DFT results

- hexagonal TiMoTe₄ (P6̄m2), vanadium on the Ti site, 25% V doping: HSE net spin moment of the cell 1.205 μB, largest spin moment on one atom 1.627 μB
- tetragonal AlSn₇Te₈ (I4/mmm), far configuration: DFT-LDA (remark: doubtful) net spin moment of the cell 0.192 μB, largest spin moment on one atom 0.064 μB, interaction energy of the pair (negative for attraction) 0.380 eV
- rhombohedral Li₄NI (R3̄m), Ni_Li (4-fold site), 6.25% Ni doping: GGA-PBE net spin moment of the cell 1 μB, largest spin moment on one atom 0.715 μB
- tetragonal ScAlN₂ (P4/mmm), Nᵢ⁰, simulation box of 32 atoms: r²SCAN net spin moment of the cell 1 μB, largest spin moment on one atom 0.161 μB
- trigonal MgZnSe₂ (P3m1), Cu_Zn, 1 out of 9: r²SCAN net spin moment of the cell 1 μB, largest spin moment on one atom 0.348 μB
- rhombohedral Al₂CS (R3m), P_C, 1 out of 16: GGA-PBE (remark: doubtful) net spin moment of the cell 0.196 μB, largest spin moment on one atom 0.002 μB
- rhombohedral In₂GaAlAs₄ (R3m), V_As⁰ (next to 1 Ga and 3 In), simulation box of 32 atoms: HSE (remark: doubtful) net spin moment of the cell 0.498 μB, largest spin moment on one atom 0.058 μB
- monoclinic RbSO₂F (rubidium fluorosulfite) (P2₁/m), H_O, 12.5% H doping: optB88-vdW net spin moment of the cell 1 μB, largest spin moment on one atom 0.346 μB